DFT results

HfTaSi2 (P4/mmm) was studied in PBEsol, where its elastic Debye temperature equals 315.9 K.
Within PET-OMat-S (machine-learned potential), monoclinic Al4P3As (Cm) is found to have an elastic Debye temperature of 488.7 K.
Within LDA, tetragonal ZnSnSeTe (P4/mmm) is found to have an elastic Debye temperature of 236.4 K.
Within r2SCAN, rhombohedral ZnSiN2 (R3m) is found to have an elastic Debye temperature of 690.6 K.
tetragonal Mn3MgSe4 (P-4m2) was studied in SevenNet-0 (machine-learned potential), where its elastic Debye temperature equals 197.8 K.
Ga3P2As (Imm2) was studied in GFN1-xTB (tight binding), where its elastic Debye temperature equals 340.9 K.
L10 ZnNi was studied in PBEsol, where its elastic Debye temperature equals 419.6 K.
Within PBEsol, hexagonal WGe (P-6m2) is found to have an elastic Debye temperature of 374.2 K.
Within PBE, SnSi2Ge3 (P3m1) is found to have an elastic Debye temperature of 353.4 K.
Within PBE, fcc Ni is found to have an elastic Debye temperature of 483.2 K. Experimentally, it has a Debye temperature of 441 K (calorimetric, from heat capacity at moderate temperatures).
trigonal Al2AsSb (P3m1) was studied in PBEsol, where its elastic Debye temperature equals 315.9 K.
Within PBE, rhombohedral Al2GaInO6 (R3) is found to have an elastic Debye temperature of 626.1 K.
Within PBEsol, trigonal MgCdSSe (P3m1) is found to have an elastic Debye temperature of 225.7 K.
monoclinic GeSi9 (Cm) was studied in Tersoff (force field), where its elastic Debye temperature equals 540.0 K.
orthorhombic NiLi2O2 was studied in r2SCAN, where its elastic Debye temperature equals 620.1 K.
trigonal GeSb2O6 (P-31m) was studied in PBEsol, where its elastic Debye temperature equals 412.8 K.